DFT results

CaNi3ZnAl [P2/m] / r²SCAN / density of states within about 0.2 eV of the Fermi level 0.537 states/eV per atom
Mo$_{2}$W$_{3}$C$_{5}$ [Amm2], cell parameters taken from Ta$_{2}$W$_{3}$C$_{5}$ / r2SCAN+D3(BJ) / density of states within about 0.2 eV of the Fermi level 0.171 states/eV per atom
W$_{2}$AlNi [Pmm2] / LDA / density of states within about 0.2 eV of the Fermi level 0.901 states/eV per atom / mean Fermi velocity 2.677 10⁵ m/s
HfMoS$_{3}$Te [P3m1], pressure: 3 GPa / r2SCAN+D3(BJ) / density of states within about 0.2 eV of the Fermi level 0.583 states/eV per atom
V$_{6}$Mo [R$\bar{3}$], under biaxial strain of -3% in the (0001) plane / r²SCAN / density of states within about 0.2 eV of the Fermi level 1.312 states/eV per atom
TiZrGe2Si2 [F222] / LDA (VWN) / density of states within about 0.2 eV of the Fermi level 0.372 states/eV per atom
TiAlCo$_{4}$ [F$\bar{4}$3m] / GGA-PBEsol (remark: doubtful: two programs disagree under PBEsol) / density of states within about 0.2 eV of the Fermi level 1.290 states/eV per atom / largest spin moment on one atom 0.487 μB
Ti2MoGa [P4/mmm] / rev-vdW-DF2 / density of states within about 0.2 eV of the Fermi level 0.661 states/eV per atom / mean Fermi velocity 3.560 10⁵ m/s
Ti$_{2}$NbV$_{2}$Fe [C2/m], under biaxial strain of -3% in the (100) plane / r2SCAN+rVV10 (remark: doubtful: the average over energy may be far from the value at the Fermi level itself, and can even change the other way) / density of states within about 0.2 eV of the Fermi level 0.813 states/eV per atom
Ta$_{2}$Cu [I4/mcm] / GGA-PBEsol / density of states within about 0.2 eV of the Fermi level 0.714 states/eV per atom / shear modulus (Hill average) 97.70 GPa / Young's modulus (Hill average) 254.8 GPa / elastic constant C11 328.0 GPa / elastic constant C12 157.6 GPa / elastic constant C13 161.0 GPa
MgMoPt$_{6}$ [P4/mmm] / GGA-PBEsol / density of states within about 0.2 eV of the Fermi level 0.662 states/eV per atom / shear modulus (Hill average) 111.1 GPa / Young's modulus (Hill average) 289.7 GPa / elastic constant C11 360.5 GPa / elastic constant C12 191.2 GPa / elastic constant C13 192.2 GPa
RuPd$_{5}$GeSi$_{2}$ [Amm2] / r²SCAN / density of states within about 0.2 eV of the Fermi level 0.449 states/eV per atom